Calculated properties

With HSE06, we obtain for the Rb-Sr-In compound Rb2SrIn (#123) a G_Hill of 2.43 GPa, an isotropic Young's modulus in the Voigt–Reuss–Hill (VRH) scheme of 6.46 GPa, a C11 of 8.38 GPa, a C12 of 4.12 GPa, a C13 of 5.89 GPa and a C33 of 9.79 GPa. Calculations on Y2AlInO6 (P21/c) with PBEsol yield a G_Hill of 82.29 GPa, an isotropic Young's modulus in the Voigt–Reuss–Hill (VRH) scheme of 214.8 GPa, a ν_H of 0.305, an aggregate compressional wave velocity V_P of 6.975 km/s and an isotropic aggregate V_S of 3.696 km/s.